Computed values

We ran a mean-field microkinetic model on r2SCAN+rVV10//rev-vdW-DF2 (worse than guessing on published processes) on thermal atomic layer deposition of MoSi₂ on the Si-terminated (101̄1) surface of hexagonal MoSi₂ using sequential Mo(CO)₆, Si₂Cl₆ and H₂ pulses (doses: 10 Pa for 2 s then 100 Pa for 10 s then 100 Pa for 10 s, with 5 s purges) (remark: this model missed its lab check; the model has no sink for the precursor's carbon, so any that stays limits growth; no growth of MoSi2; that may be false, as this functional puts deposition too far uphill) and found that its net areal density of Mo atoms added per cycle at 100 °C is 0.00 atoms/nm², its net areal density of Si atoms added per cycle at 100 °C is 0.00 atoms/nm², its net areal density of Mo atoms added per cycle at 200 °C is 0.00 atoms/nm², its net areal density of Si atoms added per cycle at 200 °C is 0.00 atoms/nm², its net areal density of Mo atoms added per cycle at 300 °C is 0.00 atoms/nm² and its net areal density of Si atoms added per cycle at 300 °C is 0.00 atoms/nm². We ran a mean-field microkinetic model on rev-vdW-DF2 (worse than guessing on published processes) on thermal ALD of Mo onto the (110) surface of Mo from Mo((CH₃)₃CN)2(N(CH₃)₂)2, an O₃ step, and a final H₂ step (doses: 10 Pa for 2 s then 100 Pa for 10 s then 100 Pa for 10 s, with 5 s purges) (remark: this model missed its lab check; the model has no sink for the precursor's carbon, so any that stays limits growth; saturation is unsure, as dense layers rebuild the surface; no growth of Mo, with solid MoO2 favoured; that may be false, as this functional puts deposition too far uphill) and found that its net areal density of Mo atoms added per cycle at 300 °C is 0.0054 atoms/nm². We ran a mean-field microkinetic model on RPBE//rev-vdW-DF2 (worse than guessing on published processes) on thermal ALD of Mo₅Si₃ on Si-terminated Mo₅Si₃(110) using MoBr₄ and then SiH₃Cl (doses: 10 Pa for 2 s then 100 Pa for 10 s, with 5 s purges) (remark: this model missed its lab check; growth from the precursor alone may be false; some by-products' volatility is assumed; self-limited growth, off the film's composition; the amount may depend on the film's assumed reach) and found that its net areal density of Mo atoms added per cycle at 400 °C is 6.4 atoms/nm² and its net areal density of Si atoms added per cycle at 400 °C is 13 atoms/nm².